Calculated properties

Q: What does PBEsol give for the neutral point defect V$_{\mathrm{Al}}$ in AlGa$_{2}$N$_{2}$P [P6$_{3}$mc, hexagonal] (36-atom cell)?
A: The density of states within about 0.4 eV of the Fermi level is 0.195 states/eV per atom.

Q: What does PBEsol give for Al$_{4}$CaPo$_{8}$Sr [P422, tetragonal]?
A: The volume is 33.5 Å³ per atom.

Task: estimate the r²SCAN result for a (11$\bar{2}$0) slab of CaIn$_{2}$ [P6$_{3}$/mmc, hexagonal] (9.7 Å film).
Answer: surface energy 0.88 J/m²

Q: What does mBEEF give for a (11$\bar{2}$0) slab of BiBr$_{6}$HgRb [P312, trigonal] (14.6 Å film)?
A: The computed band gap is 2.99 eV.